Calculated properties

TaNi7 (space group P-6m2), Cu dopant on a Ni site (site 1 of 3), 1 in 21
functional: DFT-r2SCAN
substitution energy: -0.1 eV

Ni3In4 (space group C2/m)
functional: DFT-PBEsol
bulk modulus: 94 GPa

ordered GaSe0.625S0.375 (space group P3m1), Si dopant on a Ga site (site 3 of 8), 12.5% Si
functional: rev-vdW-DF2
remark: doubtful
net spin moment of the cell: 0.265 μB
largest spin moment on one atom: 0.038 μB

Cu2HgIn2S5 (space group P1), Al dopant on an In site (site 1 of 2), 1 in 8
functional: optPBE-vdW
remark: doubtful: it includes the strain energy of another functional's geometry
substitution energy: -1.4 eV

beta-As2Te3 (space group R-3m), Pb dopant on an As site, 1 in 14
functional: SevenNet-0+D3(BJ) (machine-learned potential)
substitution energy: -0.2 eV

La2Au4CuGa3 (space group P-4m2)
functional: DFT-PBEsol
lattice constant a: 4.437 Å
lattice constant c: 10.19 Å

Co2AgAl4 (space group R3m), Fe dopant on a Co site (3-fold site), 1 in 8
functional: DFT-r2SCAN
remark: doubtful: it includes the strain energy of another functional's geometry
substitution energy: 0.2 eV

CaCo2Ga3 (space group Cmcm), Li substituting for Ga (9-fold site), 1 in 12
functional: DFT-r2SCAN
lattice constant a: 9.675 Å
lattice constant b: 7.616 Å
lattice constant c: 5.194 Å
mean distance from the doped site to its 9 nearest neighbours: 2.560 Å
change in volume per atom: -0.520 %

PtNiGa (space group C2/m), (100) face, 12.0 Å film
functional: DFT-PBEsol
density of states within about 0.2 eV of the Fermi level: 0.636 states/eV per atom

ordered TaW0.5Mo2.5N4 (space group P3m1), Bi dopant on a Mo site (site 2 of 5), 5% Bi
functional: DFT-r2SCAN
density of states within about 0.4 eV of the Fermi level: 0.374 states/eV per atom

NbCuAl (space group I4mm), neutral vacant Nb site, 27-atom cell, from the pure elements
functional: DFT-PBEsol
formation energy: 2.5 eV

Ca8AuBi5 (space group I-4), neutral vacant Bi site (site 1 of 2), 28-atom cell
functional: DFT-HSE06
computed widest gap near the Fermi level: 0.512 eV
computed gap between filled and empty levels: 0.000 eV
net spin moment of the cell: 1 μB
largest spin moment on one atom: 0.107 μB

Ba3Pd2Ge4 (space group C2/m), (110) face, 7.9 Å film
functional: DFT-PBEsol
work function: 3.2 eV

Cr12PdRh3 (space group Fm-3)
functional: DFT-PBEsol
density of states within about 0.4 eV of the Fermi level: 1.403 states/eV per atom
energy of mixing from Cr3Rh and Cr3Pd in the Pm-3n structure: 0.977 meV/atom

YRuSi (space group P4/nmm)
functional: DFT-HSE06
density of states within about 0.4 eV of the Fermi level: 0.478 states/eV per atom

Nb4O5 (space group P42/nmc)
functional: HSE12
density of states within about 0.4 eV of the Fermi level: 0.134 states/eV per atom

Hf3Pt4Si4 (space group C2/m), Ni dopant on a Si site (next to 3 Hf and 6 Pt), 1 in 12
functional: DFT-HSE06
density of states within about 0.4 eV of the Fermi level: 0.278 states/eV per atom

Sc2InN3 (space group Cmcm), (001) face, 6.8 Å film
functional: DFT-r2SCAN
electron affinity: 2.4 eV

Ca2PtPd3Al4 (space group P-4m2), neutral vacant Al site (site 3 of 3), 30-atom cell, from the pure elements
functional: MACE-MPA-0 (machine-learned potential)
formation energy: 1.8 eV

CaCl2 (space group P42/mnm)
functional: DFT-PBEsol
formation energy: -2.5 eV per atom
measured: CaCl2 (hydrophilite, Pnnm): formation enthalpy = -795.8 kJ/mol (298.15 K)

Hf2ZrNbN4 (space group P4/mmm), neutral antisite Nb on the Zr sublattice, 32-atom cell, from the pure elements
functional: DFT-r2SCAN
formation energy: 1.4 eV

MoRh3Zn2 (space group P4/mmm), (110) face, 4.0 Å film
functional: r²SCAN+rVV10
surface energy: 2.5 J/m²

MnIr7 (space group I4/mmm), neutral Mn vacancy, 32-atom cell, Ir-rich
functional: DFT-r2SCAN
formation energy: 1.7 eV

B-V2O5 (space group C2/c)
functional: DD-PBE0
computed widest gap near the Fermi level: 2.349 eV
computed gap between filled and empty levels: 2.349 eV
measured: V2O5 (Pmmn): band gap = 2.4 eV